Computed values

compound	space group	system	theory	result
SbSiSe₄	P1̄	no spin	r2SCAN+rVV10	formation energy from the elements -0.33 eV per atom
V₃As₂O₉	P4bm	-	r2SCAN+U	modulus of rigidity (G) 32 GPa; modulus of elasticity in tension 77 GPa
LiCuO2	R-3m	-	r2SCAN+U	modulus of rigidity (G) 82 GPa; modulus of elasticity in tension 204 GPa
NiAl₂ZrN₄	Pmn2₁	-	DFT-r2SCAN	J_s 0.00 T; min(E_non-FM) − E_FM -69 meV per magnetic atom
MnFeF₅	C2/c	-	r2SCAN+U	E(lowest collinear) − E(spin spiral) 1.4 meV per magnetic atom; spin-spiral rotation angle per unit length 252 ° per nm; spin-spiral wavelength λ 14 Å; spin-spiral turn angle between the closest neighbors that turn, measured from collinear alignment 47 deg
Ti₂Mn₃Al	P6₃/mmc	-	DFT-PBEsol	total magnetic moment per atom 0.00 μ_B/atom
VSi19CN29H10	P1	-	DFT-r2SCAN	modulus of rigidity (G) 93 GPa; modulus of elasticity in tension 217 GPa
Ir₃MoO₈	Immm	-	DFT-r2SCAN	total magnetic moment per atom 0.00 μ_B/atom